DFT results

r²SCAN gives VTiB2 (space group C2/m, #12) (superlattice period 2 + 2) a mean interatomic distance between vanadium and its 7 nearest neighbouring atoms of 2.306 Å and a mean interatomic distance between titanium and its 7 nearest neighbouring atoms of 2.330 Å.